Calculated properties

formula, space group, functional, lowest zone-centre optic mode frequency (negative when imaginary) [1/cm]
MgNiP, #129, GGA-PBEsol, 138.3
Ir2MgNb2, #127, PET-OMat-S (machine-learned potential), 57.38
AuCu4, I4/mmm, GGA-PBEsol, 79.76
SrCuMnSe3, P21/m, GGA-PBEsol, 38.71
Ba2In4IrPd, #38, GGA-PBEsol, 65.27
In5ScZr4, #123, PET-OMat-S (machine-learned potential), 42.85
Co5Pd, #164, GGA-PBEsol, 72.68
Cr3Fe, #166, r²SCAN, 165.9
CoY2Zn, #225, GGA-PBEsol, 81.99
Au3Ca2Pd2, #12, GGA-PBEsol, 51.82
Mg2Pb3S3Se2, #166, GGA-PBEsol, 36.63
Br6Li2Th, #162, MACE-MPA-0+D3(BJ) (machine-learned potential), 50.19
CaNiAl, Pbcm, GGA-PBEsol, 79.39
Cr8W, #139, PET-OMat-S (machine-learned potential), 139.6
GaMoO4F, P4/nmm, GGA-PBEsol, -73.72
Ge2MoTi2, #127, GGA-PBEsol, 101.4
Ag2AlBa, #194, GGA-PBEsol, 35.09
As2CaCu2, #164, PET-OMAD-S (machine-learned potential), 74.75
Cu4Ge2Ti3, #189, MACE-MPA-0 (machine-learned potential), 90.89
C3Ta2Y2, #12, SevenNet-0 (machine-learned potential), 94.55
MgPdAu6, Fmmm, GGA-PBEsol, 60.20
AgAl3Ni2, #123, MACE-MPA-0 (machine-learned potential), 53.32
AsSSc2, #166, SevenNet-0 (machine-learned potential), 97.75
YVGe, P4/nmm, MACE-MPA-0 (machine-learned potential), 48.84
MoSnTi, #139, GGA-PBEsol, 51.74
Ag2Ba2Sn, #15, GGA-PBEsol, 52.42
Fe3Ta2V, #194, GGA-PBEsol, 67.03
Mg3Ni4Sc, #123, GGA-PBEsol, 95.17
CoFe4Ga, #123, PET-OMat-S (machine-learned potential), 126.8
BiCaCu, #129, GGA-PBEsol, 26.13
BGa4NP4, #8, MACE-MPA-0 (machine-learned potential), 85.06
Ti8Si, I4/mmm, PET-OMat-S (machine-learned potential), 126.7